Computed values

[PBE0-D3(BJ)] gas-phase reaction NbCl4(NH2) → NbCl4 + NH2: length of the Nb-N bond to the dissociating ligand before dissociation = 1.938 Å, total Wiberg-Mayer bond order to the dissociating ligand = 1.17, relaxed stretching force constant of the bond being broken = 376 N/m, Σq_Bader over the atoms of the leaving ligand, reactant state = -0.38 e, vertical electronic dissociation energy (unrelaxed fragments) = 369 kJ mol⁻¹
[PBE0-D3(BJ)] gas-phase reaction NbCl5(NCMe) → NbCl5 + MeCN, NCMe: acetonitrile: length of the Nb-N bond to the dissociating ligand before dissociation = 2.299 Å, total Wiberg-Mayer bond order to the dissociating ligand = 0.32, relaxed stretching force constant of the bond being broken = 89 N/m, Σq_Bader over the atoms of the leaving ligand, reactant state = 0.07 e, vertical electronic dissociation energy (unrelaxed fragments) = 105 kJ mol⁻¹